Calculated properties

Within r²SCAN, the (100) facet of monoclinic Sr2PtZn intermetallic (space group P2_1/m) (5.8 Å thick) is found to have an average DOS within approximately ±0.2 eV of the Fermi level of 0.534 states/eV per atom. Within GGA-PBEsol, CuPt-ordered In0.5Ga0.5Sb is found to have an average DOS within approximately ±0.2 eV of the Fermi level of 0.033 states/eV per atom. orthorhombic Ti5W intermetallic (space group Cmmm) was studied in PET-MAD-S 1.6 (machine-learned potential), where its atomic volume equals 17.1 Å^3/atom. The (100) facet of tetragonal Ru4Ir4Co intermetallic (space group I4/mmm) (8.0 Å thick) was studied in r²SCAN, where its net magnetization equals 0.32 μ_B/atom. Within r²SCAN, aluminum on the gallium site (site 1 of 2) in monoclinic ordered In0.75Ga0.25As (space group Cm) (1 out of 6) is found to have a lattice constant a of 7.349 angstrom, a cell parameter along the b axis of 4.243 angstrom, a length of lattice vector c of 27.87 angstrom, an average distance from the dopant site to its 4 nearest neighbors of 2.527 angstrom and a lattice volume change on a per-atom basis of -0.060 %. Within DD-PBE0, a neutral missing oxygen atom (3-fold site) in rhombohedral CaIn2TiO6 (calcium indium titanium oxide) (space group R3) (supercell of 40 atoms) is found to have a calculated largest spacing between adjacent energy levels near the Fermi level of 3.238 eV and a calculated gap between the highest occupied and lowest unoccupied levels of 3.238 eV. Within LDA+U, iron on the magnesium site in double perovskite La2MgGeO6 (1 out of 4) is found to have a net spin magnetic moment per cell of 3.999 μB and a largest local spin magnetic moment μ_spin of 3.745 μB. A 2D slab of monoclinic ordered WS1.5Te0.5 (space group C2/m) (thickness of 4 layers) was studied in rVV10, where its m_h* (harmonic average over directions) equals 0.648 m_e. Tin on the aluminum site (5-fold site) in tetragonal BaAuAl6 intermetallic (space group P4/mmm) (1 out of 24) was studied in GGA-PBEsol, where its average DOS within approximately ±0.4 eV of the Fermi level equals 0.263 states/eV per atom. Within GGA-PBEsol, a neutral missing tin atom in tetragonal Y5SnSi2 (yttrium tin silicide) (space group I4/mcm) (supercell size: 32 atoms, reference: pure elements) (remark: doubtful: it relaxed to a cell whose proportions differ from the given one's by over 8%) is found to have a defect formation energy of 3.86 eV. Within GGA-PBEsol, Sb substituting for Bi in BaCuBiTe3 (space group P-1) (1 in 6) is found to have a substitutional energy of 0.30 eV. Within r²SCAN+rVV10, a 2D slab of monoclinic NbCrS5 (niobium chromium sulfide) (space group P2_1/m) (1-layer) is found to have an average distance from each atom to its closest neighbor of 2.287 angstrom, a distance between the outermost atomic planes of 7.276 angstrom, a lattice constant a of 3.382 angstrom and a cell parameter along the b axis of 9.836 angstrom. The (110) facet of cubic HgF2 (mercury fluoride) (space group Fm-3m) (21.5 Å thick) was studied in BEEF-vdW, where its ionisation energy equals 7.67 eV. Within MACE-MPA-0 (machine-learned potential), tetragonal Ti2CO (space group I4_1/amd) is found to have an E_f of -1.86 eV/atom. The (110) facet of tetragonal Rh5Ni intermetallic (space group P4/mmm) (7.5 Å thick) was studied in BEEF-vdW, where its vacuum work function equals 5.28 eV. Within r²SCAN+rVV10, gold on the magnesium site (5-fold site) in tetragonal Mg3BN3 (space group P4/mmm) (1 out of 24) is found to have a calculated largest spacing between adjacent energy levels near the Fermi level of 0.783 eV and a calculated gap between the highest occupied and lowest unoccupied levels of 0.000 eV. A neutral Ca vacancy in Ca2IrCuN (space group P4/mmm) (30-atom cell) was studied in r²SCAN, where its displacement d_max of the most displaced host atom equals 1.196 angstrom. Within AM05, W3Si5C8 (space group Cm) is found to have an average DOS within approximately ±0.4 eV of the Fermi level of 0.221 states/eV per atom. Within TM, orthorhombic W5Ag3 intermetallic (space group Immm) (remark: doubtful: it includes the strain energy of another functional's geometry) is found to have an E_f of 0.64 eV/atom. Within r²SCAN+D3(BJ)-ATM+SOC, lutetium on the barium site in rhombohedral TiBaO3 (space group R3m) (1 out of 9) (remark: doubtful: it includes the strain energy of another functional's geometry) is found to have a substitutional energy of 0.30 eV. The (11-20) surface of Ni2SnSb (space group P-6m2) (9.8 Å film) was studied in r²SCAN+rVV10, where its average DOS within approximately ±0.2 eV of the Fermi level equals 0.585 states/eV per atom. orthorhombic MgHf5Ni6 intermetallic (space group Immm) was studied in TM, where its average DOS within approximately ±0.4 eV of the Fermi level equals 0.742 states/eV per atom. A neutral missing gallium atom in tetragonal Y2GaSi2 (yttrium gallium silicide) (space group P4/mbm) (supercell of 30 atoms) was studied in mBEEF, where its average DOS within approximately ±0.4 eV of the Fermi level equals 0.344 states/eV per atom. Within r²SCAN, trigonal ScAgGa intermetallic (space group P31m) is found to have a lattice constant a of 7.455 angstrom and a length of lattice vector c of 3.424 angstrom. Ti substituting for Nb in beta-Nb2C (space group P-31m) (1 in 18) was studied in LDA (remark: doubtful: it includes the strain energy of another functional's geometry), where its substitutional energy equals -0.06 eV. Cs2KCrBr6 (space group Fm-3m) was studied in GGA-PBEsol, where its largest local spin magnetic moment μ_spin equals 2.841 μB, its ν_VRH equals 0.309, its polycrystalline longitudinal sound velocity equals 2.596 km s⁻¹, its transverse wave speed c_T in a polycrystalline solid equals 1.365 km s⁻¹ and its Debye temperature from elastic constants equals 140.0 K. Indium on the gallium site (site 1 of 2) in monoclinic Cu11Ga3 intermetallic (space group Pm) (1 out of 6) was studied in r²SCAN+D3(BJ), where its substitutional energy equals 0.63 eV. trigonal ZrRuAl intermetallic (space group P31m) was studied in HSE12, where its average DOS within approximately ±0.4 eV of the Fermi level equals 0.507 states/eV per atom. The (110) facet of tetragonal Hf2Au3 intermetallic (space group I4/mmm) (9.8 Å thick) was studied in HISS (remark: doubtful: it includes the strain energy of another functional's geometry), where its surface formation energy equals 1.42 J/m^2. Within r²SCAN+rVV10, Sn substituting for Sb in double perovskite Ba2YSbO6 (space group Fm-3m) (1 in 4) is found to have a substitutional energy of 2.05 eV. As substituting for Se (site 9 of 10) in TaTi2Sn2Se10 (space group P3m1) (1 in 30) was studied in r²SCAN+D3(BJ), where its substitutional energy equals 1.57 eV. Within r²SCAN, monoclinic La4AgZn2Al intermetallic (space group C2/m) is found to have an E_f of -0.32 eV/atom.